DFT results

[PET-OMat-S (machine-learned potential)] TiW4 (C2/m), -2.25% uniaxial strain along [010]: V/N = 16.0 Å³/atom
[PBE+D3] PbSnO2 (P4mm), [001] axis strained uniaxially by +1%: E(ε) − E(0) = 0.136 meV atom⁻¹, axial stress under uniaxial loading (tensile positive) = 0.214 GPa
[GGA-PBEsol] LaTe3, 2D sheet (remark: without LO-TO splitting): ω_max(Γ) = 188 1/cm
[SevenNet-0 (machine-learned potential)] Mg2Cu3O5 (I-4m2): V/N = 11.8 Å³/atom